Simulation summary

formula & system & theory & remark & result \\
\hline
clean tungsten (110) surface & reaction Ru(tmm)(CO)3 → C7H5O3Ru* + H* (by C-H scission; Ru(tmm)(CO)3 = tricarbonyl(trimethylenemethane)ruthenium) at a full inhibitor layer of trimethoxy(propyl)silane (bound by Si(nPr)(OMe)3 → SiC5H13O2* + CH2O* + ½ H2; 2.0 per nm²), cell footprint 1.48 nm² & r²SCAN+rVV10 & not checked against measurements; an unconfirmed saddle; the inhibitors move aside, over an unknown barrier & ΔE‡ relative to the separated reactants 1.35 eV; energy barrier with respect to the adsorbed state 2.03 eV; shift of the transition-state energy by the inhibitor, inhibited less uninhibited surface, each at its best site 7.13 eV \\
clean ruthenium (0001) surface & reaction Hf(NMe2)4 → C8H23HfN4* + H* (by C-H scission; Hf(NMe2)4 = tetrakis(dimethylamido)hafnium) at a full inhibitor layer of 1,3-dimethylimidazol-2-ylidene (bound by IMe → C5H7N2* + ½ H2; 3.8 per nm²), less one molecule per cell,, cell footprint 1.57 nm² & optB88-vdW//r²SCAN+rVV10 & not checked against measurements & ΔE‡ relative to the separated reactants 0.26 eV; energy barrier with respect to the adsorbed state 1.48 eV; shift of the transition-state energy by the inhibitor, inhibited less uninhibited surface, each at its best site 2.99 eV; ΔE_rxn (separated reactants → adsorbed products) -0.58 eV \\